Calculated properties

Hf2KGeTe2 in #164 was studied in r2SCAN+rVV10, where its calculated density equals 7.60 g/cc, its atomization energy per atom equals 4.89 eV/atom and its density of states at the Fermi energy equals 0.226 per eV per atom. Within r2SCAN+rVV10, Sc3KO5 in #11 is found to have a calculated density of 3.45 g/cc and an atomization energy per atom of 6.59 eV/atom.